DFT results

[RPBE ΔSCF on r²SCAN+rVV10 geometries] clean (110)-oriented NiAl surface, surface Al atom (bonded to 6 Ni and 2 Al, and to Cl of the adsorbate; 0.2 Å above the adsorbate-free surface's top heavy atom; one of 2 alike) beside intact adsorbed AlMeCl2, surface concentration Γ = 1.08 nm⁻² (remark: its lab check passed, but had no case like this; its calibration, in a metal, may not carry over): Al 2p3/2 core-level binding energy relative to E_F (calibrated against one experimental peak) = 72.92 eV
[PBEsol ΔSCF on r²SCAN+rVV10 geometries] bare alpha-Al2O3 (0001), surface Al atom (bonded to 5 O; 1.6 Å below the adsorbate-free surface's top heavy atom) beside reacted WF6 (split into F4W (on Al and O) and 2 × F (on Al)), surface concentration Γ = 0.73 nm⁻² (remark: its lab check passed, but had no case like this; its calibration, in a metal, may not carry over; other products may be lower): Al 2p3/2 binding energy (referenced to the vacuum level of the adsorbate-free surface, calibrated to one measured line) = 79.29 eV
[r²SCAN ΔSCF on r²SCAN+rVV10 geometries] bare RuAl(110), surface Al atom (bonded to 6 Ru and 4 Al, and to Cl of the adsorbate; level with the adsorbate-free surface's top heavy atom) beside reacted AlMe2Cl (split into C2H6Al (on Ru) and Cl (on Al and Ru)), coverage 1.00 per nm² (remark: its lab check passed, but had no case like this; its calibration, in a metal, may not carry over; other products may be lower): Al 2p3/2 core-level binding energy relative to E_F (calibrated against one experimental peak) = 72.41 eV
[HSE06 ΔSCF on r²SCAN+rVV10 geometries] AlN(0001) slab with three F adatoms per four first-layer Al atoms, surface Al atom (bonded to F and 3 N; 1.7 Å below the adsorbate-free surface's top heavy atom; one of 2 alike) beside intact adsorbed HfCl4, surface concentration Γ = 1.00 nm⁻² (remark: its lab check passed, but had no case like this; the slab has an unscreened polarization field; the slab's own field lowers the top's lines by roughly 0.55 eV against the substrate's; its calibration, in a metal, may not carry over; a bond of the surface opens): Al 2p3/2 binding energy (referenced to the vacuum level of the adsorbate-free surface, calibrated to one measured line) = 79.76 eV
[r²SCAN ΔSCF on r²SCAN+rVV10 geometries] (101) surface of α-cristobalite SiO2 with a single-silanol density of 4.9 nm⁻², Al atom (bonded to 3 C, and to O of the surface) of intact adsorbed Al(iBu)3, surface concentration Γ = 0.61 nm⁻² (remark: its lab check passed, but had no case like this; its calibration, in a metal, may not carry over): Al 2p3/2 binding energy (referenced to the vacuum level of the adsorbate-free surface, calibrated to one measured line) = 77.65 eV
[RPBE ΔSCF on r²SCAN+rVV10 geometries] pristine Al(111), surface Al atom (bonded to 6 Al, and to Br of the adsorbate; 0.3 Å above the adsorbate-free surface's top heavy atom) beside reacted HBr (split into Br (on Al) and H (on Al)), surface concentration Γ = 0.91 nm⁻² (remark: its lab check passed, but had no case like this; other products may be lower): Al 2p3/2 core-level binding energy relative to E_F (calibrated against one experimental peak) = 72.98 eV, Al 2p3/2 BE shift from the substrate signal = 0.34 eV
[PBEsol ΔSCF on r²SCAN+rVV10 geometries] pristine Cu(111), Al atom (in Al2Cl5; bonded to 3 Cl, and to 3 Cu of the surface; one of 2 alike) of reacted Al2Cl6 (split into Al2Cl5 (on Cu) and Cl (on Cu)), surface concentration Γ = 1.14 nm⁻² (remark: its lab check passed, but had no case like this; its calibration, in a metal, may not carry over; other products may be lower): Al 2p3/2 core-level binding energy relative to E_F (calibrated against one experimental peak) = 73.98 eV